Computed values

monoclinic ordered Ga₁.₅Al₀.₅NAs (space group Pm, no. 6) by rSCAN (remark: doubtful: it includes the strain energy of another functional's geometry) -> formation energy -0.4 eV per atom
tetragonal CuCaOTe (space group P4/nmm, no. 129) by r2SCAN+D3(BJ) (remark: doubtful: it includes the strain energy of another functional's geometry) -> formation energy -1.2 eV per atom